Formula & Space group & Case & Functional & Remark & Result \\
\hline
MoFeIrGe & F$\bar{4}$3m & - & LDA & not the ground state & mean density of states in a window of roughly ±0.2 eV centred on E$_{F}$ 1.187 states/eV per atom; average Fermi velocity 2.007 10⁵ m/s; spin polarisation in the vicinity of the Fermi level -29.05 %; largest atomic spin magnetic moment 1.995 μB \\
Ni2Co4Al3 & P-3m1 & on the lattice of Ti2Co4Al3 & r2SCAN & - & mean density of states in a window of roughly ±0.2 eV centred on E$_{F}$ 0.623 states/eV per atom; spin polarisation in the vicinity of the Fermi level -47.04 %; largest atomic spin magnetic moment 1.613 μB \\
CrAl$_{8}$ & I4/mmm & - & PBEsol+SOC & - & mean density of states in a window of roughly ±0.2 eV centred on E$_{F}$ 0.537 states/eV per atom; largest atomic spin magnetic moment 2.177 μB; maximum absolute m$_{orb}$ over all atomic sites 0.007 μB \\
Zr3S4Te2 & P3m1 & at 1.5 GPa & MS0 & - & mean density of states in a window of roughly ±0.2 eV centred on E$_{F}$ 0.233 states/eV per atom \\
ZrNb$_{4}$Co & P4/mmm & - & r2SCAN & - & mean density of states in a window of roughly ±0.2 eV centred on E$_{F}$ 1.235 states/eV per atom \\
Ta2WGe2 & P4/mbm & +3% biaxial strain in the (001) plane & PBEsol & - & mean density of states in a window of roughly ±0.2 eV centred on E$_{F}$ 0.603 states/eV per atom; strain energy E$_{s}$ 26.10 meV per atom; avg. in-plane stress (+ = tension) 8.071 GPa \\
Pd$_{3}$Pt$_{2}$Ni$_{3}$ & R3m & using the Fe$_{3}$Pt$_{2}$Ni$_{3}$ cell parameters & PBEsol & - & mean density of states in a window of roughly ±0.2 eV centred on E$_{F}$ 1.503 states/eV per atom; spin polarisation in the vicinity of the Fermi level -46.09 %; largest atomic spin magnetic moment 0.760 μB \\
AgCo$_{3}$Al$_{4}$ & P4/mmm & - & r2SCAN & - & mean density of states in a window of roughly ±0.2 eV centred on E$_{F}$ 0.457 states/eV per atom \\
Hg$_{3}$SnS$_{4}$ & Pm$\bar{3}$m & - & vdW-DF3-opt2 & - & mean density of states in a window of roughly ±0.2 eV centred on E$_{F}$ 0.190 states/eV per atom \\
antiperovskite FeCo$_{3}$N & - & +2.4% uniaxial strain parallel to [110] & HSE06 & - & mean density of states in a window of roughly ±0.2 eV centred on E$_{F}$ 0.095 states/eV per atom; spin polarisation in the vicinity of the Fermi level -32.86 %; largest atomic spin magnetic moment 3.408 μB \\
WSn$_{4}$C$_{5}$ & P3m1 & - & r2SCAN & - & mean density of states in a window of roughly ±0.2 eV centred on E$_{F}$ 0.216 states/eV per atom \\
LaY2RhPd2Al3 & Amm2 & - & OFR2 & - & mean density of states in a window of roughly ±0.2 eV centred on E$_{F}$ 0.709 states/eV per atom \\